TiCo4Ge6, (100) film, about 9 Å thick (on the ordered crystal's own axes) by PBEsol -> D(E) averaged from about 0.2 eV below to about 0.2 eV above E<sub>F</sub> 0.742 states/eV per atom, spin polarisation in the vicinity of the Fermi level -14.28 %, maximum spin magnetic moment on a single atom 0.771 μ_B
ordered MgS<sub>0.5</sub>Te<sub>0.5</sub> (11-20) surface [No. 160], 8.5 Å film by PET-MAD-S 1.6+D3(BJ) (machine-learned potential) -> specific surface energy 0.49 J/m²
MgY3N, (10-10) film, about 8 Å thick ({211} on the underlying cubic axes), with Lu for the outermost Y by PBEsol -> computed bandgap energy 0.00 eV
InAgGeO<sub>4</sub> [No. 82], neutral interstitial oxygen, 28-atom cell by LDA (remark: doubtful: the moment doesn't fit the electron count, so bands are partly filled on this k-mesh) -> net magnetic moment of the simulation cell (spin only) 0.597 μ_B, maximum spin magnetic moment on a single atom 0.135 μ_B
WTiMo2S8 [Imm2], neutral S-on-Mo antisite, 24-atom cell, from the pure elements by r2SCAN+D3(BJ) -> energy of formation 6.06 eV
AlNiSc<sub>2</sub> (110) surface [No. 123], 9.1 Å film by PBEsol -> D(E) averaged from about 0.2 eV below to about 0.2 eV above E<sub>F</sub> 0.824 states/eV per atom
SnFeMn<sub>2</sub> (110) surface [No. 216], 8.4 Å film by LDA -> vacuum work function 4.32 eV
Mg2Pd3Sn2 [R3m] by PET-OMat-S (machine-learned potential) -> wavenumber of the lowest-lying optical phonon at the Brillouin zone centre (negative if imaginary) 64.01 cm^-1
CuPt<sub>2</sub> [No. 62] by HISS+SOC -> D(E) averaged from about 0.4 eV below to about 0.4 eV above E<sub>F</sub> 0.534 states/eV per atom
Ga<sub>3</sub>Co<sub>3</sub>Ge [No. 166], neutral gallium monovacancy, 28-atom cell by r²SCAN -> average outward relaxation of the first-neighbor shell around the defect 0.036 Å, largest displacement of a host atom 0.126 Å
6R-TaSe<sub>2</sub>, substitutional bismuth on the selenium site (site 1 of 4), 1 in 16 by SCAN+rVV10 -> substitution energy E<sub>sub</sub> 1.77 eV
NiRu<sub>4</sub>Y<sub>5</sub> (101) surface [No. 123], 9.9 Å film by r2SCAN+rVV10 -> specific surface energy 2.23 J/m²
NiNb<sub>4</sub>As [No. 124], substitutional tantalum on the niobium site, 1 in 16 by rMS-RPBEl -> D(E) averaged from about 0.4 eV below to about 0.4 eV above E<sub>F</sub> 0.836 states/eV per atom
Hf4ZrS5Se5 [P3m1], Te substituting for S (site 2 of 5), 1 in 15 by HSE06+D3(BJ) (remark: doubtful: it includes the strain energy of another functional's geometry) -> substitution energy E<sub>sub</sub> 1.44 eV
W<sub>2</sub>TaTi (110) surface [No. 216], 6.7 Å film by HSE12s+SOC (remark: doubtful: it includes the strain energy of another functional's geometry) -> specific surface energy 2.95 J/m²
Zn<sub>3</sub>Hg<sub>3</sub>SeTe<sub>5</sub> [No. 6], neutral mercury-on-zinc antisite (site 2 of 3), 24-atom cell, from the pure elements by LDA (remark: doubtful: it includes the strain energy of another functional's geometry) -> energy of formation 0.43 eV